Computed values

compound  symmetry  case  functional  remark  result
Bi (bismuth)  -  thin (0001)-oriented layer, about 8 Å thick, with Sb for the outermost Bi  PBE+D3(BJ)+SOC  doubtful  E_vac − E_F 4.62 eV
AlNiCoRu  F-43m  (110)-oriented surface, 8.1 Å film  DFT-PBEsol  -  magnetization M 0.53 μ_B/atom